Crystal, Space group, Method, Density [g/cc]
tetragonal FeCoF₆, P4₂nm, r2SCAN+U, 3.85